First-principles data

According to r2SCAN meta-GGA, F2In2O5Sr3 (I4/mmm, #139) has a 2p orbital population per F atom (occupied states) of 5.7 and a normalized first moment of the occupied F 2p projected density of states about the VBM of -4.37 eV.

According to r2SCAN meta-GGA, GaIrMnRh (F-43m, #216) has a 3d orbital population per Mn atom (occupied states) of 5.5, a DOS-weighted average of E − E_F over occupied Mn 3d states of -3.00 eV, a 4d orbital population per Rh atom (occupied states) of 8.4, a DOS-weighted average of E − E_F over occupied Rh 4d states of -2.88 eV, a 5d orbital population per Ir atom (occupied states) of 8.1 and a DOS-weighted average of E − E_F over occupied Ir 5d states of -3.12 eV.

According to r2SCAN meta-GGA, CoIr (P2/m) has a 3d orbital population per Co atom (occupied states) of 7.6, a DOS-weighted average of E − E_F over occupied Co 3d states of -2.89 eV, a 5d orbital population per Ir atom (occupied states) of 8.0 and a DOS-weighted average of E − E_F over occupied Ir 5d states of -3.65 eV.

According to r2SCAN meta-GGA, CaRhSi3 (I4mm) has a 4d orbital population per Rh atom (occupied states) of 8.5, a DOS-weighted average of E − E_F over occupied Rh 4d states of -3.40 eV, a 3p orbital population per Si atom (occupied states) of 2.9 and a DOS-weighted average of E − E_F over occupied Si 3p states of -3.81 eV.

According to r2SCAN meta-GGA, Ga4InMg5 (P4/mmm, #123) has a 5s orbital population per In atom (occupied states) of 1.5, a DOS-weighted average of E − E_F over occupied In 5s states of -5.35 eV, a 5p orbital population per In atom (occupied states) of 2.7, a DOS-weighted average of E − E_F over occupied In 5p states of -3.03 eV, a 4s orbital population per Ga atom (occupied states) of 1.6 and a DOS-weighted average of E − E_F over occupied Ga 4s states of -5.96 eV.

According to r2SCAN meta-GGA, Rh3Zn2Si (Cmmm) has a 4d orbital population per Rh atom (occupied states) of 8.6, a DOS-weighted average of E − E_F over occupied Rh 4d states of -2.84 eV, a 3d orbital population per Zn atom (occupied states) of 10, a DOS-weighted average of E − E_F over occupied Zn 3d states of -7.29 eV, a 3p orbital population per Si atom (occupied states) of 2.8 and a DOS-weighted average of E − E_F over occupied Si 3p states of -4.99 eV.

At the r2SCAN meta-GGA level, Ga2Mg3Y2 (C2/m, #12) shows a 4d orbital population per Y atom (occupied states) of 2.2, a DOS-weighted average of E − E_F over occupied Y 4d states of -1.48 eV, a 4s orbital population per Ga atom (occupied states) of 1.3, a DOS-weighted average of E − E_F over occupied Ga 4s states of -6.32 eV, a 4p orbital population per Ga atom (occupied states) of 2.9 and a DOS-weighted average of E − E_F over occupied Ga 4p states of -2.04 eV.

According to r2SCAN meta-GGA, uranyl metavanadate (Pnma, #62) has a 2p orbital population per O atom (occupied states) of 4.6 and a normalized first moment of the occupied O 2p projected density of states about the VBM of -2.21 eV.

At the r2SCAN meta-GGA level, Ba2AgZn (Amm2) shows a 5p orbital population per Ba atom (occupied states) of 6.0, a DOS-weighted average of E − E_F over occupied Ba 5p states of -14.43 eV, a 4d orbital population per Ag atom (occupied states) of 9.9, a DOS-weighted average of E − E_F over occupied Ag 4d states of -5.00 eV, a 3d orbital population per Zn atom (occupied states) of 10 and a DOS-weighted average of E − E_F over occupied Zn 3d states of -7.38 eV.

According to r2SCAN meta-GGA, GaPdZr4 (P4/mcc, #124) has a 4d orbital population per Zr atom (occupied states) of 3.0, a DOS-weighted average of E − E_F over occupied Zr 4d states of -1.30 eV, a 4d orbital population per Pd atom (occupied states) of 9.2, a DOS-weighted average of E − E_F over occupied Pd 4d states of -3.95 eV, a 4s orbital population per Ga atom (occupied states) of 1.1 and a DOS-weighted average of E − E_F over occupied Ga 4s states of -6.48 eV.

According to r2SCAN meta-GGA, B2GeRu5Y2 (P4/mbm, #127) has a 4d orbital population per Y atom (occupied states) of 2.1, a DOS-weighted average of E − E_F over occupied Y 4d states of -2.57 eV, a 4d orbital population per Ru atom (occupied states) of 7.3, a DOS-weighted average of E − E_F over occupied Ru 4d states of -2.19 eV, a 4s orbital population per Ge atom (occupied states) of 1.3 and a DOS-weighted average of E − E_F over occupied Ge 4s states of -9.31 eV.

According to r2SCAN meta-GGA, AlGdNi (P-62m, #189) has a 3p orbital population per Al atom (occupied states) of 2.3 and a DOS-weighted average of E − E_F over occupied Al 3p states of -2.59 eV.

At the r2SCAN meta-GGA level, FeRuY (Imma, #74) shows a 4d orbital population per Y atom (occupied states) of 2.2, a DOS-weighted average of E − E_F over occupied Y 4d states of -2.13 eV, a 3d orbital population per Fe atom (occupied states) of 6.6, a DOS-weighted average of E − E_F over occupied Fe 3d states of -2.72 eV, a 4d orbital population per Ru atom (occupied states) of 7.4 and a DOS-weighted average of E − E_F over occupied Ru 4d states of -2.29 eV.

According to r2SCAN meta-GGA, CuNi3Sb4Sr2 (P-4m2, #115) has a 5p orbital population per Sb atom (occupied states) of 4.0 and a DOS-weighted average of E − E_F over occupied Sb 5p states of -3.40 eV.

At the r2SCAN meta-GGA level, Mg2PdAu2 (C2/m) shows a 4d orbital population per Pd atom (occupied states) of 9.7, a DOS-weighted average of E − E_F over occupied Pd 4d states of -2.82 eV, a 5d orbital population per Au atom (occupied states) of 9.8 and a DOS-weighted average of E − E_F over occupied Au 5d states of -4.84 eV.

At the r2SCAN+U level, O7Sc3W (C2221, #20) shows a 3d orbital population per Sc atom (occupied states) of 1.1, a normalized first moment of the occupied Sc 3d projected density of states about the VBM of -3.98 eV, a 5d orbital population per W atom (occupied states) of 3.2, a normalized first moment of the occupied W 5d projected density of states about the VBM of -5.18 eV, a 2p orbital population per O atom (occupied states) of 5.0 and a normalized first moment of the occupied O 2p projected density of states about the VBM of -3.82 eV.